Calculated properties

| Crystal | Space group | Case | Functional | Result |
|---|---|---|---|---|
| LaOH | F-43m, No. 216 | - | LDA (VWN) | hole mass (harmonic mean over directions) 1.366 m_e |
| CaIn2As | P4/mmm, No. 123 | - | HSE | formation energy -0.4 eV per atom |
| NaCaTlSn | F-43m, No. 216 | - | GGA-PBEsol | volume 27 Å³ per atom |
| Ca5CrSe6 | C2/m, No. 12 | - | r²SCAN | net magnetic moment 0.3 μB per atom |
| Nb3TiO8 | Pmmm | - | rSCAN | density of states within about 0.4 eV of the Fermi level 0.498 states/eV per atom |
| Be4CdTe5 | I-4m2, No. 119 | - | PBEsol0 | computed smallest direct gap 3.135 eV; median energy of the optical transitions 6.438 eV |
| TiNi5 | C2/m, No. 12 | - | GGA-PBEsol | density of states within about 0.2 eV of the Fermi level 1.032 states/eV per atom |
| GdY3Cu2O8 | Amm2, No. 38 | uniaxially strained by -1% along [010] | r²SCAN | volume 12 Å³ per atom |